First-principles data

rev-vdW-DF2 gives a platinum dopant on a calcium site in orthorhombic CaGeO3 perovskite (substituted fraction x = 1/8) (remark: doubtful: it includes the strain energy of another functional's geometry) a ΔE_sub of 8.55 eV.

MS-B86bl predicts that P substituting for Te in In3SbTe2 [P-3m1] (1 in 8) (remark: doubtful: it includes the strain energy of another functional's geometry) has a ΔE_sub of 0.90 eV.

PET-MAD-S 1.6 (machine-learned potential) gives Sn substituting for Zr (next to 3 C) in Zr3AlCN [P-3m1] (1 in 18) a ΔE_sub of 3.09 eV.

DFT-HSE06 predicts that a silver dopant on a copper site in VCuGa2 [No. 123] (substituted fraction x = 1/8) has a ΔE_sub of 0.86 eV.